Q: What does ωB97M-V/SMD//B3LYP-D4 with 12 explicit outer waters plus a DLPNO-CCSD(T) correction found without them give for the aqueous equilibrium [TaO(OH)4(H2O)]⁻ + C2H5NO2 ⇌ [TaO(C2H4NO2)(OH)3]⁻ + 2 H2O (ligand, in any protonation state: glycinate) (remark: not checked against measurements, and ωB97M-V/SMD's mean absolute error on binding constants is 1.8 log units)?
A: The base-10 logarithm of the equilibrium constant at 25 °C is 4.2.

Q: What does r2SCAN-D4/SMD//B3LYP-D4 with 12 explicit outer waters give for the reaction [Zr(OH)4(H2O)2] + C3H6O3 ⇌ [Zr(C3H4O3)(OH)2(H2O)3] + H2O in aqueous solution (ligand, in any protonation state: L-lactate) (remark: not checked against measurements, and ωB97M-V/SMD's mean absolute error on binding constants is 1.8 log units)?
A: The base-10 logarithm of the equilibrium constant at 25 °C is 8.8.

Q: What does LC-ωPBE-D3(BJ)/SMD//B3LYP-D4 with no outer waters give for the reaction [WOF3(H2O)2] + HF ⇌ [WF4(OH)(H2O)] + H2O in aqueous solution (remark: not checked against measurements, and ωB97M-V/SMD's mean absolute error on binding constants is 8.1 log units)?
A: The base-10 logarithm of the equilibrium constant at 25 °C is -1.2.

Q: What does ωB97M-V/SMD//B3LYP-D4 with no outer waters give for 1:1 complex formation in water (Ge(OH)4 + H3PO4 ⇄ Ge(H2PO4)(OH)3(H2O)) (ligand, in any protonation state: phosphate) (remark: not checked against measurements, and ωB97M-V/SMD's mean absolute error on binding constants is 8.1 log units)?
A: The base-10 logarithm of the equilibrium constant at 25 °C is -1.5 and the standard molar Gibbs energy of reaction at 25 °C is 8.6 kJ mol⁻¹.

Task: estimate the r2SCAN-D4/SMD//B3LYP-D4 with 12 explicit outer waters result for 1:1 complex formation in water (NbF4(OH)(H2O) + HF ⇄ NbF5(H2O)2) (remark: not checked against measurements, and ωB97M-V/SMD's mean absolute error on binding constants is 1.8 log units; a species often fell apart among outer waters).
Answer: base-10 logarithm of the equilibrium constant at 25 °C -0.9

Q: What does PBE0-D3(BJ)/SMD//B3LYP-D4 with no outer waters give for the reaction [WO2(OH)2(H2O)2] + H2O2 ⇌ [WO(O2)(OH)2(H2O)2] + H2O in aqueous solution (ligand, in any protonation state: peroxide) (remark: not checked against measurements, and ωB97M-V/SMD's mean absolute error on binding constants is 8.1 log units)?
A: The base-10 logarithm of the equilibrium constant at 25 °C is 2.0.

Task: estimate the r2SCAN-D4/SMD//B3LYP-D4 with 12 explicit outer waters result for the aqueous equilibrium [VO(OH)3] + C3H4O4 ⇌ [VO(C3H2O4)(OH)(H2O)2] (ligand, in any protonation state: malonate) (remark: not checked against measurements, and ωB97M-V/SMD's mean absolute error on binding constants is 1.8 log units).
Answer: base-10 logarithm of the equilibrium constant at 25 °C 1.8

Task: estimate the ωB97M-V/SMD//B3LYP-D4 with no outer waters result for ligand substitution in aqueous medium ([TaO(OH)3(H2O)2] + C3H7NO3 ⇄ [Ta(C3H6NO3)(OH)4] + 2 H2O) (ligand, in any protonation state: L-serinate) (remark: not checked against measurements, and ωB97M-V/SMD's mean absolute error on binding constants is 8.1 log units).
Answer: base-10 logarithm of the equilibrium constant at 25 °C 7.7 and standard molar Gibbs energy of reaction at 25 °C -44.0 kJ mol⁻¹

Task: estimate the r2SCAN-D4/SMD//B3LYP-D4 with no outer waters result for the reaction [Sb(OH)3] + C4H6O6 ⇌ [Sb(C4H4O6)(OH)(H2O)] + H2O in aqueous solution (ligand, in any protonation state: L-tartrate) (remark: not checked against measurements, and ωB97M-V/SMD's mean absolute error on binding constants is 8.1 log units).
Answer: base-10 logarithm of the equilibrium constant at 25 °C 2.6

Q: What does ωB97M-V/SMD//B3LYP-D4 with no outer waters give for the conversion of [VO2(H2O)4]⁺ plus C6H8O7 to [VO(C6H7O7)(OH)(H2O)]⁺ plus 3 H2O in aqueous medium (ligand, in any protonation state: citrate) (remark: not checked against measurements, and ωB97M-V/SMD's mean absolute error on binding constants is 8.1 log units)?
A: The base-10 logarithm of the equilibrium constant at 25 °C is 3.5 and the standard molar Gibbs energy of reaction at 25 °C is -19.7 kJ mol⁻¹.

Q: What does ωB97M-V/SMD//B3LYP-D4 with 12 explicit outer waters give for the aqueous equilibrium [TaO(OH)4(H2O)]⁻ + C3H4O4 ⇌ [TaO(C3H2O4)(OH)2(H2O)]⁻ + 2 H2O (ligand, in any protonation state: malonate) (remark: not checked against measurements, and ωB97M-V/SMD's mean absolute error on binding constants is 1.8 log units)?
A: The base-10 logarithm of the equilibrium constant at 25 °C is 10.0 and the standard molar Gibbs energy of reaction at 25 °C is -57.2 kJ mol⁻¹.

Task: estimate the r2SCAN-D4/SMD//B3LYP-D4 with no outer waters result for 1:1 complex formation in water (Ge(OH)4 + C2H5NO2 ⇄ Ge(C2H4NO2)(OH)3(H2O)) (ligand, in any protonation state: glycinate) (remark: not checked against measurements, and ωB97M-V/SMD's mean absolute error on binding constants is 8.1 log units).
Answer: base-10 logarithm of the equilibrium constant at 25 °C -2.1